DFT results

formula, space group, theory, remark, result
In₄SbAs₃, P4̄3m, PET-OMat-S (machine-learned potential), -, G_VRH 23.03 GPa; E_VRH 59.04 GPa; alloy formation enthalpy from the F4̄3m parent compounds InSb and InAs 13.87 meV atom⁻¹; Poisson's ratio (Hill) 0.282; H_V (empirical estimate) 3.477 GPa; longitudinal sound velocity v_l (polycrystalline) 3.769 km/s
LiNaAg₂O₂, C2/c, MACE-MPA-0 (machine-learned potential), -, G_VRH 18.23 GPa; E_VRH 49.00 GPa; highest Γ-point phonon frequency of the simulation cell 489.6 1/cm; Poisson's ratio (Hill) 0.344; longitudinal sound velocity v_l (polycrystalline) 3.843 km/s; polycrystalline transverse sound velocity 1.875 km/s
Ag3Pt, Pm-3m, SevenNet-l3i5 (machine-learned potential), -, "G_VRH 39.71 GPa; E_VRH 107.7 GPa; mixing enthalpy (reference states: Ag and Pt, both in space group Fm3̄m) 12.66 meV atom⁻¹; Poisson's ratio (Hill) 0.355; longitudinal sound velocity v_l (polycrystalline) 3.769 km/s; polycrystalline transverse sound velocity 1.785 km/s"
Mg₁₀CdPb, P6̄2m, MACE-MPA-0 (machine-learned potential), -, G_VRH 14.90 GPa; E_VRH 39.38 GPa; second-order elastic constant C11 55.20 GPa; second-order elastic constant C12 28.24 GPa; second-order elastic constant C13 25.24 GPa; second-order elastic constant C33 63.36 GPa
monoclinic AlNbO₄, -, PBEsol, -, G_VRH 77.78 GPa; E_VRH 204.7 GPa; Poisson's ratio (Hill) 0.316; longitudinal sound velocity v_l (polycrystalline) 8.172 km/s; polycrystalline transverse sound velocity 4.238 km/s; elastic-constant Debye temperature T_D 621.2 K
zinc blende SiGe, F4̄3m, PET-OMat-S (machine-learned potential), -, "G_VRH 53.26 GPa; E_VRH 128.4 GPa; mixing enthalpy (reference states: Si and Ge, both in space group Fd3̄m) 25.66 meV atom⁻¹; Poisson's ratio (Hill) 0.205; longitudinal sound velocity v_l (polycrystalline) 6.141 km/s; polycrystalline transverse sound velocity 3.739 km/s"
Cu₂SeS₃, Pm, PET-OMAD-S (machine-learned potential), -, G_VRH 28.00 GPa; E_VRH 75.88 GPa; highest Γ-point phonon frequency of the simulation cell 487.9 1/cm; alloy formation enthalpy from the Pnnm parent compounds CuS₂ and CuSe₂ 14.38 meV atom⁻¹
Ga3PAsSb, P3m1, MACE-MPA-0 (machine-learned potential), -, G_VRH 29.79 GPa; E_VRH 76.33 GPa; second-order elastic constant C11 98.83 GPa; second-order elastic constant C12 35.26 GPa; second-order elastic constant C13 33.62 GPa; second-order elastic constant C33 122.3 GPa
Sn₄Se₂TeS, C2/m, PET-OMat-S (machine-learned potential), -, G_VRH 18.71 GPa; E_VRH 49.39 GPa; highest Γ-point phonon frequency of the simulation cell 156.0 1/cm; alloy formation enthalpy from the R3̄m parent compounds Sn₂SeTe and Sn₂SeS 13.79 meV atom⁻¹
Lu₂ScAlO₆, R3, MACE-MPA-0 (machine-learned potential), -, G_VRH 83.09 GPa; E_VRH 214.9 GPa; second-order elastic constant C11 311.7 GPa; second-order elastic constant C12 145.4 GPa; second-order elastic constant C13 106.0 GPa; second-order elastic constant C33 243.8 GPa
Ni₃ZnPt₂, C2/m, PET-OMat-S (machine-learned potential), -, G_VRH 68.52 GPa; E_VRH 184.3 GPa; highest Γ-point phonon frequency of the simulation cell 234.3 1/cm; Poisson's ratio (Hill) 0.345; longitudinal sound velocity v_l (polycrystalline) 4.629 km/s; polycrystalline transverse sound velocity 2.252 km/s
NaGaTe₂, I4/mcm, PET-MAD-S 1.6 (machine-learned potential), -, G_VRH 10.95 GPa; E_VRH 28.72 GPa; second-order elastic constant C11 32.67 GPa; second-order elastic constant C12 27.16 GPa; second-order elastic constant C13 9.89 GPa; second-order elastic constant C33 73.39 GPa
CaMgRb₂F₆, Fm3̄m, PBE, -, G_VRH 32.28 GPa; E_VRH 81.08 GPa; highest Γ-point phonon frequency of the simulation cell 446.9 1/cm; Poisson's ratio (Hill) 0.256; longitudinal sound velocity v_l (polycrystalline) 5.210 km/s; polycrystalline transverse sound velocity 2.985 km/s
Mg4SnSiO8, F-43m, MACE-MPA-0 (machine-learned potential), -, G_VRH 80.67 GPa; E_VRH 206.8 GPa; highest Γ-point phonon frequency of the simulation cell 755.0 1/cm; alloy formation enthalpy from the Fd3̄m parent compounds Mg₂SiO₄ and Mg₂SnO₄ 21.63 meV atom⁻¹
Hf₂ZrSnO₈, Cm, SevenNet-l3i5 (machine-learned potential), -, G_VRH 42.62 GPa; E_VRH 118.1 GPa; highest Γ-point phonon frequency of the simulation cell 747.1 1/cm; alloy formation enthalpy from the C2/m parent compounds HfZrO₄ and HfSnO₄ 4.814 meV atom⁻¹; Poisson's ratio (Hill) 0.386; longitudinal sound velocity v_l (polycrystalline) 5.846 km/s
SnPbSi₃Ge₅, P1, GFN1-xTB (tight binding), -, G_VRH 31.33 GPa; E_VRH 81.74 GPa; highest Γ-point phonon frequency of the simulation cell 334.2 1/cm; Poisson's ratio (Hill) 0.305; longitudinal sound velocity v_l (polycrystalline) 4.698 km/s; polycrystalline transverse sound velocity 2.490 km/s
AlGaV₂Se₈, C2, PET-MAD-S 1.6 (machine-learned potential), -, G_VRH 11.71 GPa; E_VRH 28.64 GPa; highest Γ-point phonon frequency of the simulation cell 378.2 1/cm; alloy formation enthalpy from the I4̄ parent compounds GaVSe₄ and AlVSe₄ 0.167 meV atom⁻¹
BaCa₂PbO, P4/mmm, revPBE+D3(BJ), -, G_VRH 33.42 GPa; E_VRH 80.53 GPa; highest Γ-point phonon frequency of the simulation cell 295.2 1/cm
TaTi₃O₈, Pmmm, MACE-MPA-0 (machine-learned potential), -, G_VRH 89.32 GPa; E_VRH 232.2 GPa; highest Γ-point phonon frequency of the simulation cell 669.8 1/cm; Poisson's ratio (Hill) 0.300; longitudinal sound velocity v_l (polycrystalline) 7.442 km/s; polycrystalline transverse sound velocity 3.979 km/s
In₃GaN₄, P4̄3m, PBE, doubtful, G_VRH 57.72 GPa; E_VRH 151.0 GPa; Poisson's ratio (Hill) 0.308; H_V (empirical estimate) 8.716 GPa; longitudinal sound velocity v_l (polycrystalline) 5.643 km/s; polycrystalline transverse sound velocity 2.971 km/s
AgCuAs₂S₂, Pmn2₁, PET-OMAD-S (machine-learned potential), -, G_VRH 17.37 GPa; E_VRH 47.87 GPa
Zr₂RuFeSe₂, R3m, PET-OMat-S (machine-learned potential), -, G_VRH 71.96 GPa; E_VRH 178.6 GPa; second-order elastic constant C11 200.3 GPa; second-order elastic constant C12 70.62 GPa; second-order elastic constant C13 66.90 GPa; second-order elastic constant C33 225.2 GPa
Zn₃HgTe₄, P4̄3m, PBEsol+D3(BJ)-ATM, -, G_VRH 20.80 GPa; E_VRH 55.18 GPa; alloy formation enthalpy from the F4̄3m parent compounds HgTe and ZnTe 9.447 meV atom⁻¹; Poisson's ratio (Hill) 0.327; longitudinal sound velocity v_l (polycrystalline) 3.495 km/s; polycrystalline transverse sound velocity 1.774 km/s
SnSi2Ge3, P3m1, SevenNet-l3i5 (machine-learned potential), -, G_VRH 28.45 GPa; E_VRH 74.70 GPa; second-order elastic constant C11 107.1 GPa; second-order elastic constant C12 48.57 GPa; second-order elastic constant C13 44.06 GPa; second-order elastic constant C33 110.5 GPa